First-principles data

Zr4TiCrN6 [P3m1] / HSE06 / largest spin moment on one atom 2.357 μB
CsAu2F7 [C2/c], (001) surface, 9.4 Å film / HSE06 / ionization energy 9.22 eV
Pd4CuIn3 [P4/mmm], Pt substituting for Pd (8-fold site), 1 in 16 / TM (remark: doubtful: it includes the strain energy of another functional's geometry) / substitution energy 0.21 eV
Mg2Cd4ZnSe7 [R3m], V_Mg^0 (site 1 of 2), 42-atom supercell / HSE06 / computed widest gap near the Fermi level 1.486 eV / computed gap between filled and empty levels 0.000 eV / net spin moment of the cell 2 μB / largest spin moment on one atom 0.418 μB
Na2CdBr4 [Cmmm], V_Br^0 (4-fold site), 28-atom supercell, elemental reference states / r²SCAN / defect formation energy 3.76 eV
SrSnF6 [Fm-3m] / HSE06 / computed band gap 8.10 eV
CdZnSeTe [I2_12_12_1], Bi_Se (site 2 of 2), site fraction 1/8 / PET-OMat-S (machine-learned potential) / substitution energy 2.10 eV
(110)-oriented Sr4RhAg surface [C2/c], thickness t = 14.3 Å / N12 / density of states within about 0.2 eV of the Fermi level 0.693 states/eV per atom
CsCaP [P4/nmm], V_P^0, 48-atom supercell, elemental reference states / r²SCAN / defect formation energy 4.27 eV
Ba5La3S8 [R-3m], Cs_Ba (site 2 of 3), site fraction 1/10 / r²SCAN+SOC (remark: doubtful: it includes the strain energy of another functional's geometry) / substitution energy 1.88 eV
Ir3Cu4Al3 [P-1] / r²SCAN / density of states within about 0.4 eV of the Fermi level 0.433 states/eV per atom
(100)-oriented IrRhCo2 surface [I-4m2], thickness t = 3.6 Å / PBEsol / work function 5.05 eV